Calculated properties

PBEsol predicts that Ni3AgIn8 in P422 (remark: doubtful: it includes the strain energy of another functional's geometry) has an energy of mixing ΔE<sub>mix</sub> (reference states: AgIn<sub>2</sub> and NiIn<sub>2</sub>, both in space group I4/mcm) of 19.97 meV/atom.
LDA gives tetragonal NiAg<sub>3</sub>In<sub>8</sub> in P422 (remark: doubtful: it includes the strain energy of another functional's geometry) an energy of mixing ΔE<sub>mix</sub> (reference states: AgIn<sub>2</sub> and NiIn<sub>2</sub>, both in space group I4/mcm) of 18.50 meV/atom.